lanthanum cerium copper sulfide La2CeCuS5 [Cmc2_1] | DFT-r2SCAN | nearest neighbours (Cu–S) 2.28 Å | nearest neighbours (Ce–S) 2.77 Å | nearest neighbours (La–S) 2.94 Å
NaNdCu2F8 [I422] | DFT-r2SCAN | nearest neighbours (Cu–F) 1.89 Å | nearest neighbours (Nd–F) 2.37 Å | nearest neighbours (Na–F) 2.41 Å
ZrIr [P21/m] | DFT-r2SCAN | nearest neighbours (Zr–Ir) 2.74 Å
lithium magnesium tin bromide Li2MgSnBr6 [R3] | r2SCAN+rVV10 | nearest neighbours (Li–Br) 2.64 Å | nearest neighbours (Mg–Br) 2.66 Å | nearest neighbours (Sn–Br) 2.92 Å
C14H11FN2OS [P-1] | r2SCAN+rVV10 | nearest neighbours (C–S) 1.67 Å
AcHS [P63/mmc] | DFT-r2SCAN | nearest neighbours (Ac–H) 2.44 Å | nearest neighbours (Ac–S) 3.14 Å
wadeite-type Tl2TiSi3O9 | DFT-r2SCAN | nearest neighbours (Si–O) 1.60 Å | nearest neighbours (Ti–O) 1.96 Å | nearest neighbours (Tl–O) 2.88 Å
Na2ZnSi2S6 [Cc] | DFT-r2SCAN | nearest neighbours (Si–S) 2.08 Å | nearest neighbours (Zn–S) 2.34 Å | nearest neighbours (Na–S) 2.78 Å
radium cobalt molybdenum oxide Ra2CoMoO6 [Fm-3m] | r2SCAN+U | nearest neighbours (Mo–O) 1.94 Å | nearest neighbours (Co–O) 2.18 Å | nearest neighbours (Ra–O) 2.91 Å
TaPt6Cu intermetallic [P4/mmm] | DFT-r2SCAN | nearest neighbours (Pt–Cu) 2.76 Å | nearest neighbours (Pt–Pt) 2.76 Å | nearest neighbours (Ta–Pt) 2.76 Å
zirconium manganese silicide Zr3Mn4Si4 [Immm] | DFT-r2SCAN | nearest neighbours (Mn–Si) 2.41 Å | nearest neighbours (Zr–Si) 2.82 Å
Yb2AlSbO6 [I4/m] | DFT-r2SCAN | nearest neighbours (Al–O) 1.91 Å | nearest neighbours (Sb–O) 2.00 Å | nearest neighbours (Yb–O) 2.44 Å
KUO2(CO3) [P6_3/mmc] | r2SCAN+U | nearest neighbours (C–O) 1.28 Å | nearest neighbours (U–O) 1.83 Å | nearest neighbours (K–O) 3.04 Å
ordered Hf0.5Zr0.5Zn [P4/mmm] | DFT-r2SCAN | nearest neighbours (Hf–Zn) 2.83 Å | nearest neighbours (Zr–Zn) 2.89 Å
rubidium magnesium manganese chloride RbMgMnCl6 [C2] | r2SCAN+U+rVV10 | nearest neighbours (Mn–Cl) 2.31 Å | nearest neighbours (Mg–Cl) 2.41 Å | nearest neighbours (Rb–Cl) 3.22 Å
lanthanum iron oxide LaFeO3 [P4mm] | r2SCAN+U | nearest neighbours (Fe–O) 1.94 Å | nearest neighbours (La–O) 2.63 Å